DFT results

1. subsurface interstitial H under the Ru(0001) surface, the most weakly bound atom of an adsorbed layer of 10.5 H atoms/nm² (6 per cell), with the others left on the surface, most stable site up to 2.15 Å deep: r²SCAN+rVV10 on rescaled rev-vdW-DF2 geometries (remark: the same calculation in rev-vdW-DF2 missed its lab check on pure metals; reference state: metastable, as a structure with another adatom moved lies lower) energy relative to adsorbed H 0.90 eV
2. gas-phase dissociative ionization e⁻ + GaH(NEtMe) → Ga(NEtMe) + H⁺ + 2 e⁻: r²SCAN-D4//ωB97X-D3(BJ) (remark: not checked against measurements) 0 K thermochemical threshold energy 15.05 eV
3. non-crystalline HfO2 with 6.7 surface OH groups per square nanometer, tetrakis(dimethylamido)hafnium adsorbed on a full inhibitor layer of aniline (bound by aniline + OH* → C6H6N* + H2O; 4.2 per nm²), less one molecule per cell,, 1.19 nm² cell, gas at 10 Pa: transition-state theory on optB88-vdW//r²SCAN+rVV10 (remark: not checked against measurements; one patch of a glass that a learned potential made; with estimated vibrations) log10 of the equilibrium fractional coverage by the intact molecule at 250 °C, ignoring reactions -4.9
4. interstitial Rh atom in amorphous hydrogenated silicon carbonitride, a-SiCN:H, containing 39 at.% H, mean over cells' lowest sites: HSE06 on r²SCAN geometries (remark: not checked against measurements; the glass is a bond-switching model; inside a band) (+3/+2) charge transition level above the VBM -0.11 eV
5. cubic SrTiO3, W_Sr defect: HSE06 (remark: this charge state isn't settled) nearest-neighbour W–O distance, charge state +4 1.72 Å, displacement of W from the lattice site in charge state +4 0.76 Å, nearest-neighbour W–O distance, charge state +2 1.97 Å, displacement of W from the lattice site in charge state +2 0.94 Å
6. the reaction Al(hfac)(CH3)* → Al(hfac)* + CH3* on Rh(211), hfac: hexafluoroacetylacetonate: rev-vdW-DF2 (remark: this method puts whole depositions too far uphill) reaction energy E_rxn, non-interacting separate adsorbates -0.47 eV
7. CH3* on Si-terminated HfSi(210) (cell axes b < c < a): detailed balance with unit sticking on RPBE//rev-vdW-DF2 (remark: the same calculation in rev-vdW-DF2 missed its lab check on binding energies) log10 k_des (s⁻¹) at 200 °C 3.6, log10 k_des (s⁻¹) at 300 °C 5.9, log10 k_des (s⁻¹) at 400 °C 7.5
8. monoclinic ZrO2 (space group P21/c, no. 14), Fe_Zr defect, charge 0, spin 2, about C1 symmetry, nucleus: O with 3 Zr at 2.10 to 2.20 Å and 1 Fe at 2.31 Å, 2.31 Å from the atom with the most spin: r²SCAN on HSE06 geometries (remark: the ground state is unsure; in a test radical the isotropic part was over 25% off the all-electron value) ¹⁷O Fermi contact term -10.7 MHz, A_dip(¹⁷O) (A∥ = A_iso + 2A_dip) -2.89 MHz
9. gas-phase oxidative addition of HCl to Co(CH2CHCH2)(CO)2 to form CoH(CH2CHCH2)Cl(CO)2: ωB97X-D3(BJ) (remark: a species has a lower, rearranged form; the path may end in a higher isomer of the product) Cl···H distance for the cleaved bond in the product 3.74 Å, Cl–H Mayer bond order in the product (broken bond) 0.03, length of the new cobalt–chlorine bond in the reaction product 2.30 Å, Co–Cl Mayer bond order in the product (new bond) 0.81, length of the new cobalt–hydrogen bond in the reaction product 1.45 Å, Co–H Mayer bond order in the product (new bond) 0.82
10. bare α-Al2O3(0001), C atom (in C2H3O2; bonded to 2 O and C) of reacted acetic acid (split into C2H3O2 (on Al) and H (on O)), coverage 0.73 per nm²: PBEsol ΔSCF on r²SCAN+rVV10 geometries (remark: other products may be lower; less sure, as electrons probably drifted into a level that the hole pulls down) C 1s core ionization energy (relative to the vacuum level of the surface with no adsorbate, calibrated using one experimental peak) 293.86 eV
11. amorphous InGaZnO_x (In/Ga/Zn molar ratio 10/1/1), O atom (bonded to 4 In; 3.80 Å from the defect) at interstitial H (charge +1; as a hydroxyl; nearest metals Zn at 2.2 Å, In at 2.5 Å, In at 2.6 Å, In at 2.7 Å and In at 2.9 Å): r2SCAN (remark: not checked against measurements; a learned potential made the glass; without the cell's charged background, about 0.2 eV higher per unit of positive charge; with the core hole its sign may differ) O 1s binding energy shift in the initial-state approximation, relative to the O mean in the pristine film 0.62 eV, O 1s binding energy shift in the initial-state approximation, relative to the same atom without the defect -0.08 eV
12. Cl atom loss on electron ionization of gaseous CH2(SiCl3)2 leaving a rearranged SiCl3CH2SiCl2⁺ cation and 2 free electrons, parent molecule: bis(trichlorosilyl)methane: PBE0-D3(BJ)//ωB97X-D3(BJ) (remark: not checked against measurements) 0 K thermochemical threshold energy 11.36 eV
13. zinc-blende AlAs, nearest-neighbor v_Al–v_As pair, charge -2, atom: Al with 3 As at 2.48 to 2.50 Å, 2.2 Å from the defect: PBEsol ΔSCF on r²SCAN geometries (remark: such values missed their lab check, which had only other elements) Al 2p core-electron binding energy shift (ΔCEBE) relative to the pristine lattice -0.33 eV
14. aqueous half-reaction [Ir(OH)2(H2O)4]²⁺ + e⁻ ⇌ [Ir(OH)2(H2O)4]⁺: r²SCAN-D4/SMD//B3LYP-D4 with 12 explicit outer waters (remark: the method's mean absolute error on like measurements is 0.30 V) E°_red (vs. SHE) 0.58 V
15. wurtzite BeO, S_O defect: r²SCAN with HSE06 band edges (remark: a further charge may be stable; the carriers may be the host's own; a charge may not be stable) most positive stable charge 4 e
16. a-InGaZnO (In:Ga:Zn = 1:3:6) with one O atom replaced by Cl, at an O site originally bonded to Ga at 1.84 Å, Zn at 1.99 Å, Zn at 2.01 Å, Zn at 2.07 Å, Fermi level at the conduction band minimum, against ½Cl2 and ½O2: HSE06 (relaxed in HSE06) (remark: a learned potential made the glass; not checked against measurements; one site in one model) formation energy in charge state +1 1.90 eV, formation energy in charge state -1 3.10 eV
17. aqueous reaction Si(OH)3-NH2 + HF + H3O⁺ (Si–N cleavage, silicon nitride cluster model), 3 further explicit waters, etchant at 1 mol/L, its parts already together, associative path: ωB97M-V/SMD//B3LYP-D4 (remark: this method missed its lab check) electronic energy of the pre-reaction complex with respect to the separated reactants -90.0 kJ mol⁻¹, electronic energy change from the isolated reactants to the first TS (silicon–fluorine bond formation and hydrogen transfer) -78.5 kJ mol⁻¹, E_el(adduct intermediate) − E_el(separated reactants) -143.4 kJ mol⁻¹, ΔE(TS2, Si–N cleavage + H transfer) vs. separated reactants -104.4 kJ mol⁻¹, E_elec(PC) rel. to isolated reactants -183.5 kJ mol⁻¹
18. amorphous InGaZnO4 quenched at 270 K/ps, O atom (bonded to 2 In and 2 Ga at 1.88 to 2.35 Å), defect-free, quenched sample 6: HSE06 on r²SCAN geometries (remark: such values missed their lab check; a learned potential made the glass) ¹⁷O quadrupolar coupling constant C_Q 3.74 MHz
19. Pca21-phase ZrO2 doped with 3.12% La and 3.12% Gd (cation-site basis) and containing 1.56% compensating O vacancies (O-site basis), stress-free, one quasi-random Zr30LaGdO63 cell: r²SCAN+rVV10 La effective coordination number 6.4, mean bond length at La sites 2.402 Å, Zr effective coordination number 6.6, mean bond length at Zr sites 2.144 Å, Gd effective coordination number 6.8, mean bond length at Gd sites 2.299 Å
20. interstitial H in amorphous In-Ga-Zn oxide (In:Ga:Zn = 3:1:1), 168-atom sample no. 1: HISS (remark: a learned potential made the glass; not checked against measurements) +1/-1 charge-state transition level measured downward from the CBM (each charge at its preferred site, non-hydride configurations excluded at -1) -0.85 eV, (+1/-1) charge transition level below the conduction band minimum, between the most stable site of each charge state -0.30 eV
21. CH4 on C-type (bixbyite) Y2O3(111) after fluorination to 3.1 bridging F per square nanometre, coverage 0.52 per nm², intact: r²SCAN+rVV10 slab deformation energy 0.01 eV, energy cost of distorting the adsorbate from its free geometry to its adsorbed geometry 0.00 eV, ΔE_int of the deformed adsorbate and slab -0.32 eV, dispersion component of the adsorption energy from the nonlocal correlation functional -0.14 eV, change in zero-point energy upon adsorption 0.03 eV, highest harmonic ν̃ of the adsorbate 3148 cm⁻¹
22. Ga2O3 (space group C2/m, no. 12), β-gallia-type structure, axes b < c < a, β = 104°, in shear on (100) along [00-1], other stresses relaxed: HSE06 on r²SCAN geometries (remark: the same calculation in r2SCAN missed its lab check) theoretical strength in shear τ_th (estimated at the strain of the r²SCAN stress peak) 15.1 GPa
23. beryllium- and tin-codoped wurtzite AlN, with 4.17% and 4.17% of cation sites occupied, respectively, stress-free, one quasi-random Al44Be2Sn2N48 cell: PBEsol ε_11^S (static, ⊥ c) 8.62, static dielectric constant along c at fixed strain 10.18
24. SF6 adsorption complex on clean Ir(111), coverage 0.98 per nm², intact: rev-vdW-DF2 (remark: the same calculation in r2SCAN+rVV10 missed its lab check; at best metastable, as a reacted form is lower in r2SCAN+rVV10) energy of adsorption, negative when adsorption is favorable -0.20 eV